First-principles data

Q: What does GGA-PBEsol give for ordered In0.4Ga0.6Sb (space group I-4m2, tetragonal)?
A: The elastic constant C44 is 31.79 GPa, the Poisson's ratio (Hill average) is 0.274, the Vickers hardness (empirical estimate) is 3.802 GPa, the longitudinal speed of sound in a polycrystal is 3.793 km/s, the transverse speed of sound in a polycrystal is 2.115 km/s and the elastic Debye temperature is 223.4 K.

Q: What does SevenNet-l3i5 (machine-learned potential) give for Ti6N2O (space group P-31m, trigonal)?
A: The elastic constant C44 is 63.38 GPa, the Poisson's ratio (Hill average) is 0.303, the longitudinal speed of sound in a polycrystal is 7.521 km/s, the transverse speed of sound in a polycrystal is 3.995 km/s and the elastic Debye temperature is 571.1 K.

Q: What does MACE-MPA-0 (machine-learned potential) give for intermetallic FeCo5Pt6 (space group P4/mmm, tetragonal)?
A: The elastic constant C44 is 132.8 GPa and the Poisson's ratio (Hill average) is 0.299.

Task: estimate the SevenNet-l3i5 (machine-learned potential) result for ordered Mg0.25Cd0.5Zn0.25Se (space group P3m1, trigonal).
Answer: elastic constant C44 13.87 GPa, Poisson's ratio (Hill average) 0.347, longitudinal speed of sound in a polycrystal 3.806 km/s, transverse speed of sound in a polycrystal 1.841 km/s and elastic Debye temperature 203.7 K

Q: What does r²SCAN give for the cesium palladium hydride Cs2PdH2 (space group I4/mmm, tetragonal)?
A: The elastic constant C44 is 1.13 GPa and the Poisson's ratio (Hill average) is 0.345.

Q: What does MACE-MPA-0 (machine-learned potential) give for CaCo2SiP (space group I4mm, tetragonal)?
A: The elastic constant C44 is 73.39 GPa, the Poisson's ratio (Hill average) is 0.207, the longitudinal speed of sound in a polycrystal is 5.947 km/s, the transverse speed of sound in a polycrystal is 3.614 km/s and the elastic Debye temperature is 484.4 K.

Task: estimate the PET-OMat-S (machine-learned potential) result for Mg2Zr2Zn (space group I4/mmm).
Answer: elastic constant C44 53.90 GPa, Poisson's ratio (Hill average) 0.312, longitudinal speed of sound in a polycrystal 4.611 km/s, transverse speed of sound in a polycrystal 2.408 km/s and elastic Debye temperature 291.3 K

Task: estimate the PET-OMAD-S (machine-learned potential) result for Ca3PClBr2 (space group P4/mmm, tetragonal).
Answer: elastic constant C44 19.04 GPa, Poisson's ratio (Hill average) 0.215, longitudinal speed of sound in a polycrystal 4.928 km/s, transverse speed of sound in a polycrystal 2.969 km/s and elastic Debye temperature 325.6 K

Q: What does MACE-MPA-0 (machine-learned potential) give for the hafnium zinc nitride Hf2ZnN (space group R-3m, rhombohedral)?
A: The elastic constant C44 is 81.15 GPa, the Poisson's ratio (Hill average) is 0.295, the longitudinal speed of sound in a polycrystal is 4.738 km/s, the transverse speed of sound in a polycrystal is 2.555 km/s and the elastic Debye temperature is 340.5 K.

Task: estimate the GGA-PBEsol result for CsLiTeCl6 (space group P312, trigonal).
Answer: elastic constant C44 6.68 GPa, Poisson's ratio (Hill average) 0.327, longitudinal speed of sound in a polycrystal 2.787 km/s, transverse speed of sound in a polycrystal 1.412 km/s and elastic Debye temperature 148.3 K

Task: estimate the GGA-PBEsol result for CaPbS2 (space group P4/mmm).
Answer: elastic constant C44 21.21 GPa, Poisson's ratio (Hill average) 0.263, longitudinal speed of sound in a polycrystal 4.446 km/s, transverse speed of sound in a polycrystal 2.522 km/s and elastic Debye temperature 288.1 K

Task: estimate the HSE06 result for the rubidium magnesium iodide Rb2MgI4 (space group I4/mmm, tetragonal).
Answer: elastic constant C44 3.35 GPa, Poisson's ratio (Hill average) 0.310, longitudinal speed of sound in a polycrystal 2.311 km/s, transverse speed of sound in a polycrystal 1.214 km/s and elastic Debye temperature 114.1 K

Q: What does GGA-PBEsol give for CsSrCaO6I (space group R3, rhombohedral)?
A: The elastic constant C44 is 26.65 GPa, the highest zone-centre vibration of the computed cell is 674.4 cm⁻¹, the energy of mixing from CsSr2O6I and CsCa2O6I in the R3 structure is -9.900 meV/atom, the Poisson's ratio (Hill average) is 0.330, the longitudinal speed of sound in a polycrystal is 4.732 km/s and the transverse speed of sound in a polycrystal is 2.383 km/s.

Task: estimate the GGA-PBEsol result for LaPd2SbP (space group P4/nmm, tetragonal).
Answer: elastic constant C44 35.64 GPa, Poisson's ratio (Hill average) 0.353, longitudinal speed of sound in a polycrystal 4.544 km/s, transverse speed of sound in a polycrystal 2.168 km/s and elastic Debye temperature 268.1 K

Task: estimate the rigid-ion Morse (force field) result for zircon-type ZrSiO4.
Answer: elastic constant C44 101.9 GPa, Poisson's ratio (Hill average) 0.299, longitudinal speed of sound in a polycrystal 9.418 km/s, transverse speed of sound in a polycrystal 5.045 km/s and elastic Debye temperature 756.1 K
As measured, ZrSiO4 (I41/amd) has a C44 of 113.3 GPa (zircon), a Poisson's ratio of 0.25 (zircon, 298 K), a longitudinal speed of sound of 8.935 km/s (zircon, single crystal, 298 K, Hill average from single-crystal elastic constants, ultrasonic pulse), a transverse speed of sound of 4.828 km/s (zircon, single crystal, 298 K, Hill average from single-crystal elastic constants, ultrasonic pulse) and a Debye temperature of 725 K (zircon, from elastic constants).

Q: What does MACE-MPA-0 (machine-learned potential) give for intermetallic V4CrMn (space group P4/mmm, tetragonal)?
A: The elastic constant C44 is 80.36 GPa, the Poisson's ratio (Hill average) is 0.326, the longitudinal speed of sound in a polycrystal is 7.119 km/s, the transverse speed of sound in a polycrystal is 3.617 km/s and the elastic Debye temperature is 519.5 K.

Task: estimate the PET-MAD-S 1.6 (machine-learned potential) result for the lanthanum zinc aluminum germanide La2Zn3AlGe4 (space group P-4m2, tetragonal).
Answer: elastic constant C44 37.19 GPa and Poisson's ratio (Hill average) 0.367

Q: What does MACE-MPA-0 (machine-learned potential) give for lanthanum oxide (space group R-3c, rhombohedral)?
A: The elastic constant C44 is 35.20 GPa, the Poisson's ratio (Hill average) is 0.331, the longitudinal speed of sound in a polycrystal is 4.960 km/s, the transverse speed of sound in a polycrystal is 2.491 km/s and the elastic Debye temperature is 318.3 K.
In experiments on La2O3 (P-3m1), the Debye temperature is 433 K.

Task: estimate the r²SCAN result for chalcopyrite magnesium silicon arsenide (space group I-42d, tetragonal).
Answer: elastic constant C44 47.81 GPa, Poisson's ratio (Hill average) 0.289, longitudinal speed of sound in a polycrystal 5.529 km/s, transverse speed of sound in a polycrystal 3.012 km/s and elastic Debye temperature 349.9 K

Q: What does MACE-MPA-0+D3(BJ) (machine-learned potential) give for TaS2H (space group R3m, rhombohedral)?
A: The elastic constant C44 is 8.03 GPa and the Poisson's ratio (Hill average) is 0.248.

Q: What does PET-MAD-S 1.6 (machine-learned potential) give for Pb2CGe (space group R3m, rhombohedral)?
A: The elastic constant C44 is 21.85 GPa, the Poisson's ratio (Hill average) is 0.314, the longitudinal speed of sound in a polycrystal is 3.205 km/s, the transverse speed of sound in a polycrystal is 1.668 km/s and the elastic Debye temperature is 189.4 K.

Task: estimate the rVV10 result for CdI2-type silicon disulfide.
Answer: elastic constant C44 9.61 GPa and Poisson's ratio (Hill average) 0.234

Q: What does EAM (force field) give for intermetallic Ta4Pt (space group P-1, triclinic)?
A: The elastic constant C44 is 80.95 GPa, the Poisson's ratio (Hill average) is 0.356, the longitudinal speed of sound in a polycrystal is 3.961 km/s, the transverse speed of sound in a polycrystal is 1.871 km/s and the elastic Debye temperature is 240.1 K.

Task: estimate the PET-OMat-S (machine-learned potential) result for ordered CsCaP0.5Sb0.5 (space group P4mm, tetragonal).
Answer: elastic constant C44 6.34 GPa, Poisson's ratio (Hill average) 0.252, longitudinal speed of sound in a polycrystal 2.952 km/s, transverse speed of sound in a polycrystal 1.701 km/s and elastic Debye temperature 164.7 K